Simulation summary

According to r2SCAN, the (010) surface plane of iridium bismuth selenide (IrBiSe) (P21/c) (9.5 Å film) has an avg. NN distance r_NN of 2.529 angstrom, a separation of the film's two opposite outermost atomic planes of 8.199 angstrom and a shortest nearest-neighbor distance of 2.377 angstrom.
According to PBEsol, the (110) surface of SmTl (Pm-3m) (11.0 Å film) (remark: doubtful: the cells may differ in a second way, such as a distortion that only some of them made, so their differences needn't come from the stated change) has an avg. NN distance r_NN of 3.323 angstrom, a separation of the film's two opposite outermost atomic planes of 8.426 angstrom and a shortest nearest-neighbor distance of 3.276 angstrom.
According to rVV10, a two-dimensional crystal of MnPSe4 (C2/m) (1 layer) has an avg. NN distance r_NN of 2.471 angstrom, a vertical distance between the top and bottom atoms of 2.870 angstrom, an a of 3.537 angstrom and a b-axis length of 6.199 angstrom.
At the HSE06 level, the (110) surface of RbCl2F (P4/mmm) (16.8 Å film) shows an avg. NN distance r_NN of 2.332 angstrom, a separation of the film's two opposite outermost atomic planes of 14.36 angstrom and a shortest nearest-neighbor distance of 2.028 angstrom.
At the PBEsol level, a (001) film of Mg2Pd2Ga3 (about 12 Å thick (on the ordered crystal's own axes), with Al for the outermost Ga) shows an avg. NN distance r_NN of 2.544 angstrom, a vertical distance between the top and bottom atoms of 11.23 angstrom and a separation between a replacement atom and the closest atom in the rest of the thin film of 2.485 angstrom.
According to r2SCAN, the (110) surface plane of MoGeSi (P4/mmm) (6.9 Å film) has an avg. NN distance r_NN of 2.563 angstrom, a separation of the film's two opposite outermost atomic planes of 4.755 angstrom and a shortest nearest-neighbor distance of 2.492 angstrom.
According to PBEsol, the (101) surface of La4PdZn (P4/mcc) (7.0 Å film) has an avg. NN distance r_NN of 2.981 angstrom, a separation of the film's two opposite outermost atomic planes of 5.293 angstrom and a shortest nearest-neighbor distance of 2.889 angstrom.
At the PBEsol level, the (110) surface of MgTaRh2 (P4/mmm) (6.4 Å film) shows an avg. NN distance r_NN of 2.643 angstrom, a separation of the film's two opposite outermost atomic planes of 4.711 angstrom and a shortest nearest-neighbor distance of 2.545 angstrom.
According to r2SCAN, the (110) surface plane of Ta2MoPd intermetallic (P4/mmm) (11.4 Å film) has an avg. NN distance r_NN of 2.680 angstrom, a separation of the film's two opposite outermost atomic planes of 9.055 angstrom and a shortest nearest-neighbor distance of 2.632 angstrom.
At the r2SCAN level, the (010) surface plane of BaPtZn3 intermetallic (Cmc21) (12.0 Å film) shows an avg. NN distance r_NN of 2.669 angstrom, a separation of the film's two opposite outermost atomic planes of 10.52 angstrom and a shortest nearest-neighbor distance of 2.501 angstrom.
At the r2SCAN level, the (100) surface plane of Hg5SeTe4 (I-4) (5.1 Å film) shows an avg. NN distance r_NN of 2.597 angstrom, a separation of the film's two opposite outermost atomic planes of 4.476 angstrom and a shortest nearest-neighbor distance of 2.478 angstrom.
According to r2SCAN, the (10-10) surface plane of lithium gallium lead oxide (LiGaPb2O6) (P-31m) (9.3 Å film) has an avg. NN distance r_NN of 1.934 angstrom, a separation of the film's two opposite outermost atomic planes of 8.529 angstrom and a shortest nearest-neighbor distance of 1.882 angstrom.